- gaseous Ni(NH2NH)(EtCp): ωB97X-D3(BJ) μ 3.38 D